Calculated properties

Calculations on LaYIrO5 (space group C2/m) with HSE yield a formation energy from the elements of -2.58 eV per atom.